{"formula": "Y2LaC4S", "sg": "Immm", "xc": "DFT-r2SCAN", "formation enthalpy [eV/atom]": -0.91}
{"formula": "Ni3CoLaB4", "sg": "Pc", "case": "spin-unpolarized", "xc": "DFT-PBE", "formation enthalpy [eV/atom]": -0.39}
{"formula": "ReWB", "sg": "P-62m", "case": "spin-unpolarized", "xc": "DFT-PBE", "formation enthalpy [eV/atom]": -0.17}
{"formula": "KAl(SO4)2", "sg": "P-3m1", "xc": "DFT-r2SCAN", "formation enthalpy [eV/atom]": -2.02}